{"compound": "orthorhombic Cu3Te4Cl3", "space_group": "C222_1", "method": "r2SCAN+rVV10", "formation energy per atom [eV per atom]": -0.38}
{"compound": "monoclinic PrNiTeO6", "space_group": "C2", "method": "DFT-r2SCAN", "formation energy per atom [eV per atom]": -1.88}
{"compound": "Cs4AgCl5", "space_group": "Amm2", "method": "r2SCAN+rVV10", "formation energy per atom [eV per atom]": -1.99}
{"compound": "BaHB2O4(OH)", "space_group": "P1", "method": "DFT-r2SCAN", "formation energy per atom [eV per atom]": -2.29}
{"compound": "Li2Ba2TeO6", "space_group": "R-3m", "method": "DFT-HSE06", "formation energy per atom [eV per atom]": -2.12}
{"compound": "tetragonal NaYSi2O4(OH)4", "space_group": "I-4", "method": "r2SCAN+rVV10", "formation energy per atom [eV per atom]": -2.38}
{"compound": "tetragonal Sc2ZnSi2", "space_group": "P4/mbm", "method": "DFT-r2SCAN", "formation energy per atom [eV per atom]": -0.70}
{"compound": "orthorhombic BaRuO4", "space_group": "Pnma", "method": "DFT-PBEsol", "formation energy per atom [eV per atom]": -1.67}
{"compound": "cubic FeRhSn", "space_group": "F-43m", "method": "DFT-PBE", "formation energy per atom [eV per atom]": -0.07}
{"compound": "monoclinic Sr2MnSiO6", "space_group": "P2_1/m", "method": "r2SCAN+U", "formation energy per atom [eV per atom]": -2.89}
{"compound": "hexagonal thorium germanate", "space_group": "P6_222", "method": "DFT-r2SCAN", "formation energy per atom [eV per atom]": -2.90}
{"compound": "orthorhombic TlPdSb2O8", "space_group": "Immm", "method": "DFT-HSE06", "formation energy per atom [eV per atom]": -0.95}